DFT results

reaction Ru(cymene)(tmm)* → Ru(CH2C(CH)CH2)(cymene)* + H* on Ru(0001) precovered with 1.9 tmm per nm², 1.59 nm² cell, cymene: p-cymene, tmm: trimethylenemethane by RPBE//rev-vdW-DF2 (remark: the barrier may be too low, as DFT didn't follow the whole path; the clean surface's value is doubtful; it binds differently on the clean surface) -> coverage-induced shift of the transition-state energy from its clean-surface value, both relative to the gas phase 1.48 eV